{"formula": "In2AuCoSb2", "sg": "R-3m, rhombohedral", "case": "(11-20) slab, film thickness 4.4 Å", "xc": "HSE06", "remark": "doubtful: it includes the strain energy of another functional's geometry", "surface energy per unit area [J m⁻²]": 0.67}
{"formula": "Mg2HgS3", "sg": "Fdd2", "case": "(010) surface, 18.2 Å film", "xc": "optB88-vdW", "electron affinity (EA) [eV]": 4.60}
{"formula": "GaAl5N5P", "sg": "Cm", "case": "neutral Al vacancy (site 2 of 5), 36-atom cell", "xc": "PBEsol+D3", "net magnetic moment of the simulation cell (spin only) [μB]": 1, "maximum spin magnetic moment on a single atom [μB]": 0.260}
{"formula": "SrZnSb2", "sg": "I4/mmm, tetragonal", "xc": "r2SCAN+D3(BJ)+SOC", "theoretical energy band gap [eV]": 0.00}